First-principles data

crystal; space group; functional; remark; polycrystalline longitudinal sound velocity [km/s]; S-wave velocity of the polycrystalline material [km/s]; Debye temperature Θ_D from the average sound velocity [K]
GaSi2GeC3N; Pm; PET-OMAD-S (machine-learned potential); -; 9.142; 5.597; 829.3
double perovskite Ba2MgMoO6; -; DFT (r2SCAN); -; 6.325; 3.668; 511.9
ScNiSn; F-43m; PET-OMat-S (machine-learned potential); -; 4.537; 2.055; 256.1
MnRhTe; F-43m; PET-OMat-S (machine-learned potential); -; 4.306; 2.010; 250.0
ordered Al2SiSe0.5S0.5; I-4; DFT (LDA); -; 6.596; 3.582; 424.6
In3S4; Fd-3m; PET-MAD-S 1.6 (machine-learned potential); -; 4.247; 1.902; 221.1
FeCo2Pt; P4mm; DFT-PBEsol; -; 5.411; 2.858; 415.9
Na2SnI3Cl; Amm2; DFT-PBEsol; -; 2.378; 1.335; 135.3
ordered Hf0.5Ti0.5TaSi; Pmc21; DFT-PBEsol; -; 5.661; 3.385; 441.3
Ta3NbW8; Cm; DFT-PBEsol; -; 5.029; 2.683; 352.4
BaPt2Cu2Au; Cccm; DFT-PBEsol; -; 3.745; 1.849; 234.4
Hf4Zr2VSb2; Amm2; DFT-PBEsol; -; 4.138; 2.102; 255.4
Zr4Mo4SiGe3; Pm; DFT-PBEsol; -; 6.237; 3.480; 449.3
Cr2Pd6Ni; Fmmm; DFT-PBEsol; not the ground state; 5.203; 2.627; 366.7
Sn3SiGe4C8; Fmm2; DFT-PBEsol; -; 7.363; 4.485; 625.9
Ca3Y3P3Te2S; Cm; DFT-PBEsol; -; 5.252; 3.122; 351.5
ordered Zn0.75Cd0.25Se2; R-3; DFT-PBEsol; -; 4.078; 2.093; 252.3
IrPTe; P213; PET-OMAD-S (machine-learned potential); -; 5.231; 3.031; 380.0
ZrFe4Ge2; P42/mnm; DFT-PBEsol; -; 6.173; 3.301; 467.7
LiCa4Sc3; Cmmm; DFT-PBEsol; -; 4.351; 2.178; 233.3
FePt3Ni4; Immm; DFT-PBEsol; -; 5.082; 2.654; 381.6
cubic SrSnO3; Pm-3m; AM05; -; 6.757; 4.017; 553.5
ordered NbCoSi0.75Ge0.25; P-43m; DFT-PBEsol; -; 7.010; 3.934; 534.0
MgAgP; F-43m; DFT-PBEsol; -; 5.055; 2.667; 335.9
V6CrOs3Ru2; Immm; DFT-PBEsol; -; 6.178; 3.223; 456.2
YPdNiIn; F-43m; MACE-MPA-0 (machine-learned potential); -; 3.845; 1.555; 197.5
HfFe2Al; Immm; MACE-MPA-0 (machine-learned potential); -; 5.521; 3.200; 442.3
CsCo3O6; C2/m; DFT-PBEsol; -; 4.832; 2.514; 347.4
Mn2CoAl2B2; Cmmm; DFT-PBEsol; -; 8.278; 4.927; 765.6
NpS; Fm-3m; SevenNet-l3i5 (machine-learned potential); -; 3.561; 1.796; 217.0
B3 MgSe; -; PET-OMat-S (machine-learned potential); -; 4.557; 2.209; 246.4
ordered AgAl0.5Ga0.5Te2; I-4; DFT-PBEsol; -; 3.583; 1.766; 190.2